Simulation summary

Experiment gives MnSeO4 (α, NiSO4 type, Cmcm) a density of 4.311 g/cm³ (X-ray density). When MnSeO4 [Pmn21] is calculated with r2SCAN+U, the energy above the convex hull is 82 meV atom⁻¹ and the D_calc is 4.32 g/cm3.

We ran r2SCAN on Y3Rh2Ge4 [C2/m, No. 12] (remark: metallic, and in good metals electrons carry most of the heat) and found that its K/G is 1.94, its P-wave velocity VP is 5.02 km s⁻¹, its shear-wave speed cs is 2.77 km s⁻¹, its vm is 3.09 km s⁻¹, its Debye temp. is 340 K and its lower limit of lattice thermal conductivity is 0.80 W m⁻¹ K⁻¹.

When VHSe2 [R3m, No. 160] is calculated with r2SCAN+rVV10 shifted to the HSE06 gap, the calculated E_onset − Eg is 0.96 eV, the direct absorption edge (α = 10 μm⁻¹) is 2.46 eV, the direct contribution to the absorption coefficient at 589 nm is 0.00 per μm and the ideal solar cell efficiency η (thickness L = 0.5 μm, direct absorption) is 7.8 %.

When Pt2RhIn [I-4m2] is calculated with r2SCAN, the CIELAB lightness L* is 83, the redness (a*) is -3, the colour coordinate b* is 3 and the C* value in CIELAB color space is 4.

When AgMnSnS4 [Imma, No. 74] is calculated with r2SCAN, the electron effective mass along c is 0.26 m0, the electron effective mass along [100] is 0.80 m0 and the electron m* (∥ b) is 0.97 m0.

When BaHfSb2 [R-3m, No. 166] is calculated with r2SCAN+rVV10, the average atomic basin volume of barium from Bader analysis is 28.7 Å3, the average atomic basin volume of hafnium from Bader analysis is 16.9 Å3 and the average atomic basin volume of antimony from Bader analysis is 40.8 Å3.

We ran r2SCAN on Ti4C2SeS [P-6m2, No. 187] and found that its mean Bader effective charge QB of Ti is 1.63 e, its mean Bader effective charge QB of C is -2.04 e, its mean Bader effective charge QB of Se is -1.16 e and its mean Bader effective charge QB of S is -1.29 e.

We ran r2SCAN on PbYbF6 [C2/m, No. 12] and found that its electron m* (∥ b) is 5.5 m0, its me* at 6° from a is 6.8 m0 and its electron effective mass in a direction tilted 6 degrees from the perpendicular to the ab plane is 20 m0.